Simulation summary

LAK run on tetragonal Nb₄NiSn [P4/mcc, tetragonal] finished: average DOS within approximately ±0.4 eV of the Fermi level = 0.819 states/eV per atom
WC run on Ta [Im-3m] finished: average DOS within approximately ±0.4 eV of the Fermi level = 1.262 states/eV per atom
DFT (LDA) run on HfZr2AlC4 [Pmmm], Nb substituting for Zr, 12.5% Nb finished: average DOS within approximately ±0.4 eV of the Fermi level = 0.332 states/eV per atom
DFT (LDA) run on Sn6C5Ge [P3m1], As substituting for C (site 5 of 5), 1 in 15 finished: average DOS within approximately ±0.4 eV of the Fermi level = 0.235 states/eV per atom